Relaxed structures from a DFT study of the etch step (*O)SiF3 + HF(g) + HF(g) → *OH + HF(g) + SiF4(g) (HF breaking the last Si-O back bond, with a second HF as the proton's relay; once the site has reacted with 2 HF) on α-cristobalite SiO2(101) with 4.9 NH2 per nm²

They can include metastable forms, forms that only their symmetry keeps from distorting, and reference structures, such as a clean host or a free molecule. Many lattices were held, and may come from another functional. Learned potentials proposed many of the starting structures, and made any amorphous part.

A slab (5 F, 26 H, 7 N, 56 O and 32 Si atoms), relaxed in r2SCAN+rVV10 with the first 40 atoms held:
126
Lattice="12.8567 0 0 -2.0524 12.6918 0 0 0 27.5" pbc="T T F"
H 7.08 2.814 6
H 3.353 5.987 6
H -0.375 9.16 6
H 8.755 12.333 6
H 1.73 0.184 6.474
H 10.859 3.357 6.474
H 7.132 6.53 6.474
H 3.405 9.703 6.474
O 5.86 1.102 7.332
O 2.133 4.275 7.332
O 11.262 7.448 7.332
O 7.535 10.621 7.332
Si 6.589 2.542 7.355
Si 2.862 5.715 7.355
Si -0.866 8.888 7.355
Si 8.264 12.061 7.355
Si 2.254 0.295 7.843
O 9.267 0.518 7.773
Si 11.383 3.467 7.843
O 5.539 3.691 7.773
Si 7.656 6.64 7.843
O 1.812 6.864 7.773
Si 3.929 9.813 7.843
O 10.941 10.037 7.773
O 0 2.816 7.898
O 9.129 5.989 7.898
O 5.402 9.162 7.898
O 1.675 12.335 7.898
Si 5.232 0.017 8.345
O 2.383 1.84 8.29
Si 1.505 3.19 8.345
O 11.512 5.013 8.29
Si 10.634 6.363 8.345
O 7.785 8.186 8.29
Si 6.907 9.536 8.345
O 4.058 11.358 8.29
O 7.806 2.577 8.414
O 4.078 5.75 8.414
O 0.351 8.923 8.414
O 9.481 12.096 8.414
Si 9.102 1.72 8.844
Si 5.374 4.892 8.847
O 10.407 2.674 8.87
O 6.683 5.841 8.868
Si 1.652 8.064 8.85
O 2.955 9.019 8.866
Si 10.781 11.239 8.851
O -0.775 12.196 8.865
O 5.284 0.633 9.841
O 1.553 3.848 9.814
O 10.646 7.004 9.832
O 6.915 10.175 9.823
O 8.899 1.134 10.34
O 5.145 4.297 10.329
O 1.463 7.476 10.344
O 10.597 10.666 10.353
O 1.688 11.656 11.181
Si 4.548 0.372 11.251
O 0.223 2.18 11.322
Si 0.973 3.612 11.295
O 9.285 5.35 11.34
Si 10.079 6.76 11.32
O 5.724 8.326 11.282
Si 6.287 9.846 11.275
O 3.512 1.588 11.529
O -0.069 4.795 11.641
O 9.054 7.944 11.736
O 5.037 10.77 11.675
Si 9.553 1.322 11.798
O 7.246 3.755 11.844
Si 5.753 4.374 11.823
Si 2.053 7.649 11.843
H 5.086 11.722 11.835
O 11.015 0.665 11.866
Si -1.695 10.846 11.861
O 3.53 7.01 11.958
O -0.258 10.142 12.043
O 9.644 2.871 12.263
Si 8.724 4.208 12.337
O 5.859 5.901 12.346
O 2.149 9.209 12.256
O 7.508 10.01 12.332
Si 1.286 10.573 12.325
O -1.539 12.399 12.283
O 5.663 0.327 12.447
Si 12.512 1.08 12.36
O 2.174 3.651 12.376
O 11.286 6.779 12.391
Si 5.072 7.318 12.371
Si 3.423 2.675 12.741
O 8.591 0.516 12.842
O 4.797 3.533 12.817
Si -0.253 5.92 12.801
Si 8.812 9.174 12.762
O 1.06 6.868 12.861
O 10.117 10.111 12.864
H 3.288 12.437 13.166
N 1.646 11.31 13.821
N -0.215 1.723 13.93
N 8.825 4.814 13.935
N 5.344 7.969 13.925
H -0.402 2.715 14.059
H 8.348 5.698 14.075
H 5.093 8.934 14.114
H 1.216 12.198 14.068
N 3.157 1.905 14.236
Si 8.088 0.7 14.339
N -0.509 5.19 14.317
H 7.53 8.138 14.381
N 8.428 8.641 14.375
H 2.187 1.845 14.531
F 7.273 2.037 14.534
H 11.384 5.099 14.618
H 1.796 10.737 14.64
H 12.257 1.194 14.702
H 8.525 4.176 14.664
H 5.066 7.423 14.731
F 5.124 12.196 14.774
H 9.137 8.108 14.867
H 3.77 2.118 15.009
H 0.105 5.404 15.087
H 8.006 9.808 15.156
F 9.302 0.819 15.332
F 7.596 10.597 15.678
H 6.199 10.082 16.141
F 5.374 9.651 16.35

A slab (5 F, 26 H, 7 N, 56 O and 32 Si atoms), relaxed in r2SCAN+rVV10 with the first 40 atoms held:
126
Lattice="12.8567 0 0 -2.0524 12.6918 0 0 0 27.5" pbc="T T F"
H 7.08 2.814 6
H 3.353 5.987 6
H -0.375 9.16 6
H 8.755 12.333 6
H 1.73 0.184 6.474
H 10.859 3.357 6.474
H 7.132 6.53 6.474
H 3.405 9.703 6.474
O 5.86 1.102 7.332
O 2.133 4.275 7.332
O 11.262 7.448 7.332
O 7.535 10.621 7.332
Si 6.589 2.542 7.355
Si 2.862 5.715 7.355
Si -0.866 8.888 7.355
Si 8.264 12.061 7.355
Si 2.254 0.295 7.843
O 9.267 0.518 7.773
Si 11.383 3.467 7.843
O 5.539 3.691 7.773
Si 7.656 6.64 7.843
O 1.812 6.864 7.773
Si 3.929 9.813 7.843
O 10.941 10.037 7.773
O 0 2.816 7.898
O 9.129 5.989 7.898
O 5.402 9.162 7.898
O 1.675 12.335 7.898
Si 5.232 0.017 8.345
O 2.383 1.84 8.29
Si 1.505 3.19 8.345
O 11.512 5.013 8.29
Si 10.634 6.363 8.345
O 7.785 8.186 8.29
Si 6.907 9.536 8.345
O 4.058 11.358 8.29
O 7.806 2.577 8.414
O 4.078 5.75 8.414
O 0.351 8.923 8.414
O 9.481 12.096 8.414
Si 9.102 1.719 8.841
Si 5.375 4.893 8.848
O 10.407 2.673 8.871
O 6.684 5.841 8.868
Si 1.652 8.065 8.853
O 2.956 9.019 8.866
Si 10.78 11.239 8.851
O -0.773 12.193 8.867
O 5.256 0.651 9.827
O 1.576 3.862 9.807
O 10.655 6.977 9.84
O 6.923 10.175 9.828
O 8.885 1.134 10.337
O 5.164 4.31 10.344
O 10.583 10.663 10.347
O 1.471 7.487 10.351
Si 4.656 0.4 11.304
O 0.311 2.145 11.292
Si 1.011 3.597 11.289
Si 10.085 6.744 11.328
O 5.811 8.298 11.289
Si 6.332 9.837 11.294
O 9.25 5.356 11.368
O 1.911 11.645 11.383
O 3.57 1.562 11.613
O -0.066 4.743 11.649
O 9.084 7.954 11.714
O 5.055 10.703 11.719
O 11.082 0.672 11.765
Si 9.613 1.31 11.764
Si 5.768 4.381 11.839
Si -1.643 10.824 11.832
O 7.25 3.719 11.873
O 3.562 7.009 11.925
Si 2.068 7.632 11.851
O -0.188 10.143 11.902
H 5.014 11.634 11.984
O 9.696 2.867 12.202
Si 12.566 1.057 12.324
H 6.472 1.216 12.346
Si 8.746 4.171 12.344
O 2.15 9.164 12.343
O 7.565 10.025 12.348
O -1.498 12.372 12.272
O 5.884 0.453 12.383
O 2.214 3.655 12.369
O 5.881 5.898 12.386
O 11.296 6.736 12.398
Si 5.095 7.322 12.363
Si 1.311 10.55 12.42
O 8.697 0.508 12.849
Si 3.444 2.681 12.79
O 4.832 3.526 12.843
Si -0.239 5.878 12.802
O 1.09 6.803 12.848
Si 8.87 9.17 12.763
O 10.199 10.072 12.856
N -0.201 1.711 13.889
N 5.31 8.015 13.916
H -0.39 2.701 14.026
N 8.844 4.687 13.974
H 5.021 8.985 14.013
N 1.4 11.196 13.972
H 1.319 12.194 14.131
H 8.173 5.396 14.246
N 3.176 1.965 14.301
N -0.488 5.162 14.325
H 7.539 8.233 14.388
N 8.519 8.541 14.355
Si 6.864 12.66 14.353
F 8.356 12.18 14.482
H 2.212 1.843 14.59
H 9.111 7.753 14.609
F 5.856 11.488 14.589
H 12.317 1.166 14.67
H 8.823 3.944 14.664
H 11.415 5.113 14.661
H 4.942 7.492 14.701
H 1.18 10.661 14.796
H 3.791 2.157 15.077
H 0.163 5.335 15.075
F 8.633 1.183 15.309
H 8.679 9.397 15.512
F 8.809 9.889 16.415
H 7.906 11.056 16.728
F 7.322 11.803 16.875

A slab (3 F, 24 H, 7 N, 56 O and 32 Si atoms), relaxed in r2SCAN+rVV10 with the first 40 atoms held:
122
Lattice="12.8567 0 0 -2.0524 12.6918 0 0 0 27.5" pbc="T T F"
H 7.08 2.814 6
H 3.353 5.987 6
H -0.375 9.16 6
H 8.755 12.333 6
H 1.73 0.184 6.474
H 10.859 3.357 6.474
H 7.132 6.53 6.474
H 3.405 9.703 6.474
O 5.86 1.102 7.332
O 2.133 4.275 7.332
O 11.262 7.448 7.332
O 7.535 10.621 7.332
Si 6.589 2.542 7.355
Si 2.862 5.715 7.355
Si -0.866 8.888 7.355
Si 8.264 12.061 7.355
Si 2.254 0.295 7.843
O 9.267 0.518 7.773
Si 11.383 3.467 7.843
O 5.539 3.691 7.773
Si 7.656 6.64 7.843
O 1.812 6.864 7.773
Si 3.929 9.813 7.843
O 10.941 10.037 7.773
O 0 2.816 7.898
O 9.129 5.989 7.898
O 5.402 9.162 7.898
O 1.675 12.335 7.898
Si 5.232 0.017 8.345
O 2.383 1.84 8.29
Si 1.505 3.19 8.345
O 11.512 5.013 8.29
Si 10.634 6.363 8.345
O 7.785 8.186 8.29
Si 6.907 9.536 8.345
O 4.058 11.358 8.29
O 7.806 2.577 8.414
O 4.078 5.75 8.414
O 0.351 8.923 8.414
O 9.481 12.096 8.414
Si 10.777 11.242 8.847
Si 9.103 1.719 8.852
O 10.407 2.674 8.862
Si 5.376 4.891 8.855
O 6.682 5.841 8.868
Si 1.651 8.069 8.852
O 2.955 9.019 8.87
O -0.767 12.187 8.869
O 5.345 0.651 9.827
O 1.496 3.794 9.84
O 10.646 6.977 9.835
O 6.971 10.141 9.83
O 8.883 1.132 10.328
O 5.129 4.334 10.352
O 1.428 7.563 10.377
O 10.575 10.688 10.355
Si 4.696 0.478 11.281
O -0.047 2.223 11.334
Si 0.822 3.589 11.289
Si 10.003 6.774 11.3
O 5.601 8.397 11.276
Si 6.294 9.867 11.27
O 1.882 11.716 11.279
O 9.197 5.374 11.365
O 3.562 1.623 11.466
O -0.12 4.859 11.605
O 9.011 8.009 11.607
O 5.131 10.939 11.567
H 5.475 11.821 11.813
Si 9.293 1.319 11.885
Si 5.646 4.451 11.883
Si 1.958 7.705 11.897
Si 11.036 10.926 11.88
O 7.127 3.837 11.998
O 3.43 7.091 12.045
O 10.763 0.651 12.092
O -0.306 10.355 12.082
O 9.492 2.884 12.271
Si 1.245 10.661 12.279
O -1.738 12.477 12.316
Si 12.27 1.143 12.424
O 2.003 3.538 12.398
Si 8.646 4.255 12.41
O 5.723 5.982 12.395
O 11.198 6.813 12.392
Si 4.984 7.418 12.404
O 2.034 9.274 12.38
O 7.464 9.95 12.388
O 5.729 0.569 12.491
O 8.182 0.557 12.738
Si 3.325 2.656 12.701
O 4.623 3.619 12.834
Si -0.351 5.946 12.791
Si 8.783 9.105 12.787
O 0.945 6.928 12.888
O 10.08 10.089 12.873
Si 6.8 0.533 13.763
N 5.24 8.142 13.928
N 1.378 11.525 13.893
H 0.976 12.509 13.852
N 12.507 1.821 13.974
N 8.866 4.88 13.981
H 5.137 9.148 14.008
N 3.012 1.743 14.126
H 12.383 2.83 14.059
H 8.682 5.871 14.126
H 2.343 11.741 14.211
N -0.606 5.169 14.284
N 8.567 8.332 14.29
F 5.203 11.782 14.347
H 2.103 1.934 14.539
F 7.219 1.914 14.486
H 11.272 5.057 14.54
H 7.594 8.231 14.566
H 0.907 11.033 14.65
H 12.036 1.367 14.746
H 8.472 4.333 14.737
F 5.458 0.421 14.844
H 3.753 1.698 14.818
H 4.871 7.686 14.751
H -0.04 5.421 15.08
H 9.139 8.616 15.071

A slab (25 H, 7 N, 56 O and 31 Si atoms), relaxed in r2SCAN+rVV10 with the first 40 atoms held:
119
Lattice="12.8567 0 0 -2.0524 12.6918 0 0 0 27.5" pbc="T T F"
H 7.08 2.814 6
H 3.353 5.987 6
H -0.375 9.16 6
H 8.755 12.333 6
H 1.73 0.184 6.474
H 10.859 3.357 6.474
H 7.132 6.53 6.474
H 3.405 9.703 6.474
O 5.86 1.102 7.332
O 2.133 4.275 7.332
O 11.262 7.448 7.332
O 7.535 10.621 7.332
Si 6.589 2.542 7.355
Si 2.862 5.715 7.355
Si -0.866 8.888 7.355
Si 8.264 12.061 7.355
Si 2.254 0.295 7.843
O 9.267 0.518 7.773
Si 11.383 3.467 7.843
O 5.539 3.691 7.773
Si 7.656 6.64 7.843
O 1.812 6.864 7.773
Si 3.929 9.813 7.843
O 10.941 10.037 7.773
O 0 2.816 7.898
O 9.129 5.989 7.898
O 5.402 9.162 7.898
O 1.675 12.335 7.898
Si 5.232 0.017 8.345
O 2.383 1.84 8.29
Si 1.505 3.19 8.345
O 11.512 5.013 8.29
Si 10.634 6.363 8.345
O 7.785 8.186 8.29
Si 6.907 9.536 8.345
O 4.058 11.358 8.29
O 7.806 2.577 8.414
O 4.078 5.75 8.414
O 0.351 8.923 8.414
O 9.481 12.096 8.414
Si 5.376 4.893 8.849
Si 9.103 1.717 8.853
O 10.408 2.668 8.866
O 6.679 5.848 8.866
Si 1.648 8.066 8.851
O 2.956 9.018 8.866
Si 10.778 11.238 8.854
O -0.772 12.19 8.865
O 5.28 0.632 9.839
O 1.538 3.844 9.816
O 10.68 7.035 9.808
O 6.972 10.139 9.835
O 5.173 4.319 10.345
O 1.437 7.503 10.35
O 8.889 1.125 10.353
O 10.556 10.695 10.359
H 5.578 12.031 10.98
Si 4.61 0.472 11.304
O 0.107 2.266 11.341
Si 0.913 3.666 11.287
O 9.107 5.574 11.301
Si 10.025 6.902 11.269
Si 6.31 9.99 11.296
O 1.742 11.767 11.333
O 5.456 8.626 11.422
O 5.287 11.248 11.474
O 3.64 1.732 11.576
O -0.089 4.896 11.586
O 9.083 8.176 11.562
Si 9.468 1.501 11.842
Si 5.727 4.527 11.85
Si 1.968 7.721 11.863
Si -1.751 10.919 11.867
O 9.678 3.102 11.985
O 7.201 3.881 12.004
O 3.434 7.06 12.023
O -0.297 10.238 12.007
O 10.894 0.78 12.056
O 5.835 6.098 12.236
O -1.628 12.485 12.249
Si 8.726 4.372 12.306
O 2.084 9.283 12.259
Si 12.435 1.166 12.405
O 2.108 3.69 12.377
O 11.2 6.837 12.375
Si 4.959 7.447 12.414
O 7.467 10.033 12.418
Si 1.226 10.657 12.399
O 5.761 0.487 12.465
H 4.195 12.331 12.482
H 7.497 1.113 12.828
Si 3.415 2.813 12.774
Si -0.334 5.983 12.77
Si 8.814 9.207 12.789
O 4.723 3.775 12.875
O 0.951 6.969 12.878
O 10.084 10.207 12.908
O 8.447 0.959 12.968
N 8.999 4.919 13.902
N -0.158 1.805 13.967
N 5.201 7.988 14.02
N 1.442 11.293 13.952
H -0.321 2.803 14.095
H 8.8 5.9 14.088
H 1.372 12.294 14.102
N 3.16 2.034 14.263
N -0.577 5.195 14.263
N 8.578 8.37 14.256
H 4.819 8.896 14.256
H 2.187 1.919 14.532
H 11.3 5.058 14.499
H 7.605 8.268 14.532
H 8.661 4.344 14.662
H 12.321 1.292 14.753
H 4.968 7.331 14.755
H 1.157 10.774 14.768
H 3.753 2.246 15.05
H 9.161 8.604 15.045
H -0.046 5.504 15.064

A slab (25 H, 7 N, 56 O and 31 Si atoms), relaxed in r2SCAN+rVV10 with the first 40 atoms held:
119
Lattice="12.8567 0 0 -2.0524 12.6918 0 0 0 27.5" pbc="T T F"
H 7.08 2.814 6
H 3.353 5.987 6
H -0.375 9.16 6
H 8.755 12.333 6
H 1.73 0.184 6.474
H 10.859 3.357 6.474
H 7.132 6.53 6.474
H 3.405 9.703 6.474
O 5.86 1.102 7.332
O 2.133 4.275 7.332
O 11.262 7.448 7.332
O 7.535 10.621 7.332
Si 6.589 2.542 7.355
Si 2.862 5.715 7.355
Si -0.866 8.888 7.355
Si 8.264 12.061 7.355
Si 2.254 0.295 7.843
O 9.267 0.518 7.773
Si 11.383 3.467 7.843
O 5.539 3.691 7.773
Si 7.656 6.64 7.843
O 1.812 6.864 7.773
Si 3.929 9.813 7.843
O 10.941 10.037 7.773
O 0 2.816 7.898
O 9.129 5.989 7.898
O 5.402 9.162 7.898
O 1.675 12.335 7.898
Si 5.232 0.017 8.345
O 2.383 1.84 8.29
Si 1.505 3.19 8.345
O 11.512 5.013 8.29
Si 10.634 6.363 8.345
O 7.785 8.186 8.29
Si 6.907 9.536 8.345
O 4.058 11.358 8.29
O 7.806 2.577 8.414
O 4.078 5.75 8.414
O 0.351 8.923 8.414
O 9.481 12.096 8.414
Si 9.104 1.717 8.855
O 10.407 2.673 8.861
Si 5.377 4.89 8.854
O 6.679 5.847 8.866
Si 1.647 8.064 8.85
O 2.957 9.022 8.879
Si 10.778 11.239 8.852
O -0.771 12.19 8.867
O 5.266 0.642 9.829
O 1.553 3.834 9.82
O 10.681 7.025 9.812
O 6.893 10.161 9.836
O 1.437 7.484 10.343
O 10.567 10.674 10.35
O 8.917 1.14 10.35
O 5.183 4.31 10.354
Si 4.661 0.39 11.303
O 0.167 2.197 11.328
Si 0.956 3.607 11.297
O 9.181 5.487 11.308
Si 10.056 6.844 11.283
O 5.707 8.29 11.27
Si 6.307 9.799 11.293
O 1.885 11.628 11.301
H 4.191 10.391 11.432
O 3.592 1.547 11.641
O -0.057 4.818 11.632
O 9.088 8.093 11.604
O 5.041 10.761 11.714
Si 9.511 1.418 11.838
Si 2.016 7.649 11.844
O 7.258 3.785 11.948
Si 5.763 4.389 11.864
O 3.493 6.999 11.932
Si -1.716 10.867 11.852
O 10.949 0.699 12.006
O -0.255 10.178 11.956
O 9.732 3.015 12.071
Si 8.768 4.291 12.313
O 2.144 9.211 12.263
H 4.368 12.315 12.341
O -1.57 12.424 12.259
O 5.852 0.418 12.413
Si 12.476 1.1 12.386
O 2.17 3.614 12.369
O 5.824 5.913 12.406
O 11.257 6.8 12.364
Si 5.026 7.312 12.372
O 7.476 9.989 12.382
Si 1.264 10.582 12.38
H 7.574 1.015 12.84
Si 3.428 2.681 12.797
Si -0.292 5.934 12.787
Si 8.825 9.171 12.791
O 4.794 3.553 12.854
O 1.019 6.894 12.873
O 10.116 10.15 12.887
O 8.518 0.819 12.962
N 8.981 4.873 13.906
N 5.201 8.038 13.912
N 1.435 11.24 13.927
N -0.148 1.745 13.952
H 4.872 8.992 14.008
H -0.339 2.738 14.077
H 8.734 5.844 14.08
H 1.384 12.245 14.066
N 3.152 1.957 14.309
N -0.554 5.192 14.297
N 8.575 8.391 14.284
H 11.323 5.067 14.539
H 2.175 1.849 14.565
H 7.604 8.3 14.564
H 12.319 1.227 14.729
H 8.661 4.291 14.669
H 4.88 7.498 14.705
H 1.097 10.743 14.737
H 3.726 2.214 15.097
H -0.011 5.49 15.093
H 9.167 8.628 15.066

A slab (25 H, 7 N, 56 O and 31 Si atoms), relaxed in r2SCAN+rVV10 with the first 40 atoms held:
119
Lattice="12.8567 0 0 -2.0524 12.6918 0 0 0 27.5" pbc="T T F"
H 7.08 2.814 6
H 3.353 5.987 6
H -0.375 9.16 6
H 8.755 12.333 6
H 1.73 0.184 6.474
H 10.859 3.357 6.474
H 7.132 6.53 6.474
H 3.405 9.703 6.474
O 5.86 1.102 7.332
O 2.133 4.275 7.332
O 11.262 7.448 7.332
O 7.535 10.621 7.332
Si 6.589 2.542 7.355
Si 2.862 5.715 7.355
Si -0.866 8.888 7.355
Si 8.264 12.061 7.355
Si 2.254 0.295 7.843
O 9.267 0.518 7.773
Si 11.383 3.467 7.843
O 5.539 3.691 7.773
Si 7.656 6.64 7.843
O 1.812 6.864 7.773
Si 3.929 9.813 7.843
O 10.941 10.037 7.773
O 0 2.816 7.898
O 9.129 5.989 7.898
O 5.402 9.162 7.898
O 1.675 12.335 7.898
Si 5.232 0.017 8.345
O 2.383 1.84 8.29
Si 1.505 3.19 8.345
O 11.512 5.013 8.29
Si 10.634 6.363 8.345
O 7.785 8.186 8.29
Si 6.907 9.536 8.345
O 4.058 11.358 8.29
O 7.806 2.577 8.414
O 4.078 5.75 8.414
O 0.351 8.923 8.414
O 9.481 12.096 8.414
Si 9.105 1.72 8.848
O 10.409 2.674 8.868
Si 5.376 4.892 8.854
O 6.683 5.842 8.867
Si 1.649 8.065 8.851
O 2.955 9.018 8.867
Si 10.778 11.237 8.853
O -0.773 12.191 8.867
O 5.26 0.645 9.83
O 1.571 3.848 9.813
O 10.682 7.002 9.823
O 6.887 10.182 9.829
O 8.909 1.145 10.348
O 1.441 7.487 10.345
O 5.185 4.314 10.357
O 10.568 10.666 10.35
Si 4.657 0.357 11.297
O 0.288 2.122 11.29
Si 1.001 3.572 11.289
O 9.288 5.362 11.317
Si 10.101 6.764 11.303
O 5.83 8.259 11.279
Si 6.343 9.799 11.302
O 1.885 11.61 11.333
O 3.591 1.519 11.647
O -0.073 4.717 11.655
O 9.094 7.97 11.663
Si 9.577 1.331 11.813
Si 2.051 7.619 11.838
O 5.084 10.63 11.84
Si -1.674 10.806 11.842
O 11.042 0.663 11.852
O 7.267 3.765 11.929
Si 5.774 4.387 11.863
O 3.546 7.005 11.868
O -0.216 10.126 11.904
H 4.834 11.567 11.915
O 9.673 2.888 12.232
Si 12.548 1.047 12.339
O 2.128 9.149 12.343
O 7.583 9.996 12.337
O -1.527 12.355 12.292
O 5.881 0.289 12.374
H 6.581 0.954 12.433
O 2.213 3.618 12.36
Si 8.773 4.232 12.351
O 5.837 5.897 12.428
O 11.316 6.748 12.37
Si 5.066 7.319 12.353
Si 1.287 10.535 12.393
Si 3.451 2.662 12.795
O 4.835 3.507 12.848
Si -0.245 5.867 12.793
O 1.096 6.778 12.848
Si 8.87 9.112 12.796
O 8.611 0.61 12.914
O 10.187 10.054 12.881
H 6.657 12.348 13.016
N -0.163 1.72 13.899
N 8.953 4.863 13.925
N 5.193 8.059 13.893
H 4.819 9.002 13.935
N 1.393 11.204 13.94
H -0.366 2.711 14.019
H 8.734 5.846 14.071
H 1.305 12.204 14.083
N 3.167 1.955 14.314
N -0.503 5.143 14.315
N 8.573 8.391 14.312
H 7.59 8.286 14.545
H 2.189 1.846 14.566
H 11.381 5.056 14.588
H 12.331 1.195 14.684
H 8.62 4.312 14.704
H 4.83 7.528 14.675
H 1.103 10.685 14.754
H 3.731 2.228 15.103
H 0.077 5.417 15.093
H 9.109 8.687 15.114

A slab (5 F, 26 H, 7 N, 56 O and 32 Si atoms), relaxed in r2SCAN+rVV10 with the first 40 atoms held:
126
Lattice="12.8567 0 0 -2.0524 12.6918 0 0 0 27.5" pbc="T T F"
H 7.08 2.814 6
H 3.353 5.987 6
H -0.375 9.16 6
H 8.755 12.333 6
H 1.73 0.184 6.474
H 10.859 3.357 6.474
H 7.132 6.53 6.474
H 3.405 9.703 6.474
O 5.86 1.102 7.332
O 2.133 4.275 7.332
O 11.262 7.448 7.332
O 7.535 10.621 7.332
Si 6.589 2.542 7.355
Si 2.862 5.715 7.355
Si -0.866 8.888 7.355
Si 8.264 12.061 7.355
Si 2.254 0.295 7.843
O 9.267 0.518 7.773
Si 11.383 3.467 7.843
O 5.539 3.691 7.773
Si 7.656 6.64 7.843
O 1.812 6.864 7.773
Si 3.929 9.813 7.843
O 10.941 10.037 7.773
O 0 2.816 7.898
O 9.129 5.989 7.898
O 5.402 9.162 7.898
O 1.675 12.335 7.898
Si 5.232 0.017 8.345
O 2.383 1.84 8.29
Si 1.505 3.19 8.345
O 11.512 5.013 8.29
Si 10.634 6.363 8.345
O 7.785 8.186 8.29
Si 6.907 9.536 8.345
O 4.058 11.358 8.29
O 7.806 2.577 8.414
O 4.078 5.75 8.414
O 0.351 8.923 8.414
O 9.481 12.096 8.414
Si 10.78 11.236 8.844
Si 9.097 1.716 8.855
O 10.412 2.662 8.87
Si 5.377 4.893 8.854
O 6.684 5.843 8.865
Si 1.65 8.066 8.854
O 2.953 9.021 8.867
O -0.777 12.2 8.87
O 5.196 0.661 9.824
O 1.559 3.832 9.815
O 10.687 7.008 9.821
O 6.984 10.188 9.812
O 10.608 10.639 10.336
O 8.857 1.142 10.352
O 5.17 4.332 10.355
O 1.455 7.51 10.363
Si 0.97 3.677 11.294
Si 10.087 6.833 11.305
O 5.697 8.428 11.28
Si 6.362 9.905 11.276
Si 4.801 0.5 11.379
O 0.174 2.264 11.4
O 9.276 5.439 11.366
O -0.073 4.868 11.572
O 9.1 8.063 11.625
O 5.142 10.9 11.601
O 2.056 11.741 11.587
H 5.264 11.857 11.559
O 3.698 1.601 11.82
Si -1.672 10.856 11.829
O 10.903 0.728 11.938
Si 9.41 1.389 11.853
O 7.241 3.852 11.929
Si 5.763 4.494 11.857
O 3.532 7.034 11.947
Si 2.051 7.662 11.863
O -0.169 10.289 11.968
O 6.197 0.679 12.172
O 9.638 2.956 12.19
O -1.579 12.447 12.153
Si 12.427 1.063 12.254
O 5.892 6.033 12.327
O 2.149 9.208 12.332
O 2.18 3.729 12.352
Si 8.739 4.297 12.379
O 11.302 6.851 12.379
Si 5.062 7.418 12.366
O 7.564 10.029 12.354
Si 1.343 10.601 12.46
Si -0.268 5.947 12.772
Si 8.871 9.175 12.792
Si 3.436 2.82 12.859
O 4.77 3.74 12.88
O 1.061 6.872 12.884
O 10.193 10.126 12.869
O 8.514 0.653 12.97
Si 6.866 0.682 13.683
N 5.249 8.119 13.91
N 12.523 1.556 14.004
N 8.944 4.871 13.97
H 5.04 9.106 14.012
H -0.28 2.574 14.139
H 8.765 5.858 14.138
N 1.314 11.147 14.115
H 9.477 0.435 14.152
N -0.53 5.095 14.238
N 8.635 8.422 14.301
H 2.082 11.791 14.329
F 5.318 0.641 14.395
H 0.491 1.094 14.439
F 7.196 2.076 14.415
N 2.943 2.251 14.38
H 11.334 4.969 14.442
H 11.672 1.199 14.485
F 5.187 12.018 14.461
H 7.658 8.305 14.556
H 0.061 11.883 14.605
H 8.537 4.309 14.708
H 4.924 7.611 14.72
H 1.358 10.387 14.788
F 10.152 0.451 14.865
H 3.606 1.67 14.878
H 2.553 2.944 15.005
F -0.758 12.293 15.028
H -0.064 5.453 15.062
H 9.166 8.767 15.087

A slab (3 F, 24 H, 7 N, 56 O and 32 Si atoms), relaxed in r2SCAN+rVV10 with the first 40 atoms held:
122
Lattice="12.8567 0 0 -2.0524 12.6918 0 0 0 27.5" pbc="T T F"
H 7.08 2.814 6
H 3.353 5.987 6
H -0.375 9.16 6
H 8.755 12.333 6
H 1.73 0.184 6.474
H 10.859 3.357 6.474
H 7.132 6.53 6.474
H 3.405 9.703 6.474
O 5.86 1.102 7.332
O 2.133 4.275 7.332
O 11.262 7.448 7.332
O 7.535 10.621 7.332
Si 6.589 2.542 7.355
Si 2.862 5.715 7.355
Si -0.866 8.888 7.355
Si 8.264 12.061 7.355
Si 2.254 0.295 7.843
O 9.267 0.518 7.773
Si 11.383 3.467 7.843
O 5.539 3.691 7.773
Si 7.656 6.64 7.843
O 1.812 6.864 7.773
Si 3.929 9.813 7.843
O 10.941 10.037 7.773
O 0 2.816 7.898
O 9.129 5.989 7.898
O 5.402 9.162 7.898
O 1.675 12.335 7.898
Si 5.232 0.017 8.345
O 2.383 1.84 8.29
Si 1.505 3.19 8.345
O 11.512 5.013 8.29
Si 10.634 6.363 8.345
O 7.785 8.186 8.29
Si 6.907 9.536 8.345
O 4.058 11.358 8.29
O 7.806 2.577 8.414
O 4.078 5.75 8.414
O 0.351 8.923 8.414
O 9.481 12.096 8.414
Si 10.777 11.243 8.847
Si 9.103 1.719 8.852
O 10.408 2.674 8.863
Si 5.376 4.891 8.855
O 6.683 5.841 8.868
Si 1.651 8.069 8.852
O 2.955 9.019 8.87
O -0.767 12.186 8.87
O 5.346 0.651 9.826
O 1.497 3.791 9.841
O 10.643 6.976 9.836
O 6.97 10.14 9.83
O 8.883 1.135 10.328
O 5.131 4.335 10.353
O 1.425 7.564 10.376
O 10.573 10.689 10.354
Si 4.698 0.467 11.279
O -0.046 2.213 11.329
Si 0.825 3.578 11.289
Si 10.008 6.765 11.304
O 5.616 8.382 11.274
Si 6.3 9.856 11.271
O 1.892 11.701 11.27
O 9.21 5.36 11.369
O 3.557 1.604 11.469
O -0.118 4.847 11.61
O 9.011 7.992 11.623
O 5.131 10.92 11.577
H 5.474 11.801 11.827
Si 9.292 1.311 11.887
Si 5.647 4.443 11.885
Si 1.962 7.699 11.895
Si 11.038 10.923 11.879
O 7.131 3.834 11.998
O 3.435 7.087 12.033
O 10.764 0.644 12.09
O -0.303 10.351 12.073
O 9.49 2.873 12.284
Si 1.248 10.653 12.274
O -1.736 12.471 12.32
Si 12.27 1.137 12.423
O 2.004 3.524 12.399
Si 8.649 4.247 12.416
O 5.721 5.972 12.407
O 11.208 6.807 12.391
Si 4.987 7.41 12.403
O 2.035 9.266 12.385
O 7.473 9.946 12.383
O 5.729 0.557 12.49
O 8.183 0.541 12.736
Si 3.326 2.642 12.701
O 4.626 3.603 12.829
Si -0.344 5.938 12.793
Si 8.788 9.1 12.793
O 0.955 6.915 12.887
O 10.087 10.082 12.873
Si 6.8 0.531 13.762
H 0.992 12.513 13.846
N 5.234 8.145 13.924
N 1.38 11.522 13.886
N 12.504 1.819 13.971
N 8.869 4.879 13.985
H 5.128 9.152 13.995
N 3.02 1.731 14.129
H 12.378 2.828 14.055
H 8.685 5.869 14.126
H 2.346 11.72 14.208
N -0.601 5.166 14.288
N 8.572 8.344 14.305
F 5.196 11.779 14.351
F 7.222 1.919 14.469
H 11.277 5.06 14.546
H 2.115 1.926 14.55
H 7.597 8.237 14.571
H 0.898 11.036 14.641
H 12.035 1.365 14.744
H 8.472 4.337 14.743
H 4.859 7.696 14.748
F 5.461 0.432 14.845
H 3.767 1.685 14.814
H -0.032 5.415 15.081
H 9.12 8.673 15.086
